Compound; Symmetry; Method; Result
Cu4MnSn; F-43m; r2SCAN meta-GGA; "shear modulus 63 GPa; Young's modulus 162 GPa"
F5FePd; C2/c; HSE06 hybrid DFT; calculated least direct gap 3.41 eV
Br6KRb2Y; P2_1/c; an optimally tuned hybrid with spin-orbit coupling; calculated band gap 7.85 eV
GeHgLi2O4; I-42m; r2SCANh; volume 11.6 Å³ per atom